Computed values

crystal	symmetry	system	functional	remark	result
Bi₂Sb₂Se₃Te₃	-	iodine-for-selenium substitution (3-fold site) in a sheet, substitution level 1/6	PBEsol	doubtful	work function 4.33 eV
Mg₂PbSiP₄	I4̄	-	r²SCAN+D3(BJ)	-	volume 23.1 Å³ per atom
intermetallic Mo₂RhCo	P4/mmm	niobium-for-molybdenum substitution, substitution level 1/16	r²SCAN+rVV10	-	substitution energy -0.44 eV
Ag₂GaSnSe₄ (silver gallium tin selenide)	I4̄	lithium-for-silver substitution (site 1 of 2), substitution level 1/10	HSE06	-	density of states within about 0.4 eV of the Fermi level 0.248 states/eV per atom
MgCd2ZnO4	Cm	N substituting for O (site 6 of 8), 12.5% N	r2SCAN	-	lattice constant a 12.54 Å; lattice constant b 3.445 Å; lattice constant c 11.96 Å; mean distance from the doped site to its 4 nearest neighbours 2.093 Å; change in volume per atom 0.615 %
Cd5ZnSe6	P31m	(10-10) surface, 19.1 Å film	PBEsol	-	ionization potential 5.65 eV
intermetallic Ta₃W₃Mo	R3m	rhenium-for-molybdenum substitution, substitution level 1/4	TM	-	density of states within about 0.4 eV of the Fermi level 0.584 states/eV per atom
LiSc₂BiO₆ (lithium scandium bismuth oxide)	R3	neutral bismuth vacancy defect, 40-atom supercell, elemental reference states	MACE-MPA-0+D3(BJ) (machine-learned potential)	-	defect formation energy 8.90 eV